With r2SCAN+rVV10, we obtain for C5RuSe5 in C2/c, no. 15 an a-axis length of 13.61 Å, a unit-cell edge length b of 7.818 Å, a length of lattice vector c of 11.61 Å, a density of 3.306 g cm⁻³, an average nearest-neighbor distance ⟨d_NN⟩ of 1.704 Å and a β angle of the conventional unit cell of 115.3 °.
Calculations on AlGaS2Te in Pmm2 with HSE06 hybrid DFT yield an a-axis length of 7.123 Å, a unit-cell edge length b of 7.126 Å, a length of lattice vector c of 10.22 Å, a density of 3.693 g cm⁻³, an average nearest-neighbor distance ⟨d_NN⟩ of 2.343 Å and a d_min(Al–first shell) of 2.269 Å.
Calculations on Pt3AuSn8 in R-3, no. 148 (at 1.5 GPa) with r2SCAN meta-GGA yield an a-axis length of 9.286 Å, a length of lattice vector c of 11.35 Å, a density of 10.18 g cm⁻³, an average nearest-neighbor distance ⟨d_NN⟩ of 2.683 Å, a d_min(Pt–first shell) of 2.664 Å and a maximum distance from Pt to its first-shell neighbors of 2.712 Å.
Calculations on In2GaAlN4 in Imm2 with HSE06 hybrid DFT yield an a-axis length of 3.406 Å, a unit-cell edge length b of 9.238 Å, a length of lattice vector c of 6.734 Å, a density of 5.993 g cm⁻³, an average nearest-neighbor distance ⟨d_NN⟩ of 1.966 Å and a d_min(Al–first shell) of 1.924 Å.